DFT results

compound, case, functional, remark, result
substitutional F on the O site in amorphous Ga-Zn-O (Ga:Zn = 1:1), "at an O site originally bonded to Ga at 1.83 Å, Zn at 1.97 Å, Zn at 2.07 Å, Zn at 2.31 Å, Fermi level at the conduction band minimum, against ½F2 and ½O2", DFT-r2SCAN, a learned potential made the glass; not checked against measurements; one site in one model, formation energy at charge +1 -0.52 eV; formation energy at charge -1 0.62 eV
CHNH2 adsorbed on Ni/Si-terminated NiSi(111), -, optB88-vdW//rev-vdW-DF2, the same calculation in rev-vdW-DF2 missed its lab check, "formation energy (gas-phase references: CH4, NH3, H2) 0.44 eV"
SiOC(CH3)(CHC(CH3)(O))/Mo(321), -, rev-vdW-DF2, this method missed its lab check, "formation energy relative to CH4(g), H2O(g), SiH4(g) and H2(g) 0.79 eV"
CHC(O)CF2O adsorbed on Cu(111), -, RPBE//rev-vdW-DF2, the same calculation in rev-vdW-DF2 missed its lab check, "formation energy relative to CH4(g), H2O(g), HF(g) and H2(g) 8.03 eV"
CH2C(CH)CH2 adsorbate on the Al/Ir-terminated IrAl(110) facet, -, RPBE//rev-vdW-DF2, the same calculation in rev-vdW-DF2 missed its lab check, "E_f (vs. CH4(g), H2(g)) 5.57 eV"
Cp adsorbed on Si-terminated MnP-type RhSi(011) (axes b < a < c), -, RPBE//rev-vdW-DF2, the same calculation in rev-vdW-DF2 missed its lab check, "E_f (vs. CH4(g), H2(g)) 6.45 eV"
molecular N2 at an interstitial site in a-InGaZnO4 with a reduced density of 5.24 g/cm³, "at a site beside a void where it rests at charge 0 as an N2 molecule, with N bonded to no metal, and N bonded to no metal, Fermi level at the conduction band minimum, against N2 gas", DFT-r2SCAN, a learned potential made the glass; not checked against measurements; without dispersion; one site in one model, formation energy at charge 0 -0.16 eV
"CH2CNCH2 adsorbate on IrSi(011) with Si termination, indexed with axes b < a < c", -, optB88-vdW//rev-vdW-DF2, the same calculation in rev-vdW-DF2 missed its lab check, "formation energy (gas-phase references: CH4, NH3, H2) 3.66 eV"
an interstitial O2 molecule in amorphous In-Ga-Zn oxide (In:Ga:Zn = 3:1:2), "at a site beside a void where it rests at charge 0 as a triplet O2 molecule, with O bonded to Zn at 2.48 Å, and O bonded to In at 2.46 Å, Fermi level at the conduction band minimum, against O2 gas", HISS, "a learned potential made the glass; not checked against measurements, and a related check on crystals missed; without dispersion; one site in one model", formation energy at charge 0 1.88 eV; formation energy at charge -1 0.45 eV; formation energy at charge -2 -0.63 eV
an interstitial O2 molecule in amorphous In-Zn oxide (In:Zn = 2:1), "at a site beside a void where it rests at charge 0 as a triplet O2 molecule, with O bonded to Zn at 2.33 Å, and O bonded to Zn at 2.35 Å, Fermi level at the conduction band minimum, against O2 gas", DD-PBE0, "a learned potential made the glass; not checked against measurements, and a related check on crystals missed; without dispersion; one site in one model; includes a lasting rearrangement of the glass", formation energy at charge -1 0.16 eV; formation energy at charge -2 -0.70 eV
CH3CH2CH2C adsorbate on the Al/Sc-terminated Al3Sc(111) facet, -, r2SCAN+rVV10//rev-vdW-DF2, the same calculation in rev-vdW-DF2 missed its lab check, "E_f (vs. CH4(g), H2(g)) 3.48 eV"
Al(C2H5)2(ads) on RuAl(100) with Al termination, -, r2SCAN+rVV10//rev-vdW-DF2, the same calculation in rev-vdW-DF2 missed its lab check, "E_f [reference phases: Al(s), CH4(g), H2(g)] 2.51 eV"